Formula & System & Method & Remark & Result \\
\hline
La on Hf's site near the interface of monoclinic HfO2(001) on amorphous SiO2 & 0.9 Å into the monoclinic HfO2 from interface 2, at a site bonded to 7 O & r²SCAN & one site in one model; a metastable level in HSE06; the same calculation in HSE06 missed its lab check & ε(0/-1) − E_VBM (monoclinic HfO2) 0.81 eV \\
reaction Ni(dmap)2* → Ni(dmap)* + dmap* on Al/Ni-terminated NiAl(110) precovered with 21.9 Ni per nm² & 1.64 nm² cell, dmap: 1-dimethylamino-2-propoxide & RPBE//rev-vdW-DF2 & may include the slab's own magnetism; the program warned about an electronic state; the clean surface was searched harder than the layer; DFT didn't follow the whole path; it binds differently on the clean surface; the clean surface's value is doubtful & transition-state energy relative to that on the clean surface, both referenced to the gas phase -0.93 eV \\
one B atom on free-standing monolayer h-BN with a 21.8° tilt boundary of pentagons and heptagons, with B-B bonds & relaxed defect asymmetric between its two sides, one designated the upper & r²SCAN+rVV10 & barely checked against measurements & adsorption energy E_ads at the most favourable site (referenced to the free atom, positive means bound) 2.88 eV; energy relative to an adatom on the pristine sheet, at its deepest site -2.24 eV \\
hydroxylated (-111) face of monoclinic-phase HfO2 bearing 2.3 terminal and 2.3 bridging OH groups per square nanometer & surface Hf atom (bonded to 6 O, and to O of the adsorbate; 1.7 Å below the adsorbate-free surface's top heavy atom) beside the adsorbed product of the step O-H* + O-Hf(OtBu)3* → (O)2Hf(OtBu)2* + tBuOH (earlier: Hf(OtBu)4 binds at O-H and loses OtBu as tBuOH), adsorbed at an areal density of 0.76/nm² & r²SCAN ΔSCF on r²SCAN+rVV10 geometries & its lab check passed, but had no case like this; its calibration, in a metal, may not carry over; the product may have lower forms; less sure for a transition metal in a compound & BE(Hf 4f7/2) relative to E_vac of the surface prior to adsorption (single-line experimental calibration) 21.59 eV \\
V_O + 2 H near the a-HfO2/a-InGaZnO4 interface & 2.0 Å into the a-InGaZnO4 from interface 2 & HSE & one site in one model; the passivant doesn't stay bonded at the defect & total spin magnetic moment (q = +4) 0.00 μB \\
indium monophosphide (InP) & defect pair of hydrogen at an interstitial site and sulfur incorporated on the phosphorus sublattice, ground-state configuration in each charge state & DD-r²SCAN & - & V_rel (q = 0) 5.8 Å^3; formation energy sensitivity to equibiaxial tensile strain in the (001) plane for the defect with charge 0, ∂E_form/∂ε -23 meV/%; dE_f/dε for uniaxial stress ∥ [110] (ε > 0 in tension, q = 0, min. over orientations) -15 meV/%; maximum ∂E_form/∂ε over orientations, uniaxial tension along [110] with lateral relaxation, charge state 0 -8 meV/% \\
2H-MoS2 (P63/mmc) substitutionally doped with osmium to 7.7×10²⁰ cm⁻³ (4.17% of the molybdenum sites) & bulk van der Waals crystal, ordered neutral dopants, lattice fixed at undoped-host r2SCAN+rVV10 values, mm2 (C2v) site, without spin-orbit coupling & r²SCAN on r²SCAN+rVV10 geometries & not checked against measurements & theoretical in-gap impurity band centroid above the valence band edge 0.41 eV; theoretical energy of the in-gap impurity band bottom with respect to the valence band edge 0.27 eV; theoretical upper edge of the dopant-induced band in the gap with respect to the valence-band maximum 0.48 eV; electron filling of the in-gap dopant band 100 %; degree of localisation on Os of the impurity band in the gap 25 %; fraction of the in-gap impurity band localized on the nearest neighbors of Os 12 % \\
pristine β-Si3N4(10-10) & Zr atom (in Cl2Zr; bonded to 2 Cl, and to 3 N of the surface) of reacted ZrCl4 (split into Cl2Zr (on N and Si) and 2 × Cl (on Si)), adsorbed at an areal density of 0.76/nm² & r²SCAN ΔSCF on r²SCAN+rVV10 geometries & not checked against measurements; other products may be lower; less sure for a transition metal in a compound & initial-state contribution to the Zr 3d5/2 core-level shift relative to Zr bonded to 4 Cl in gas-phase ZrCl4 0.24 eV \\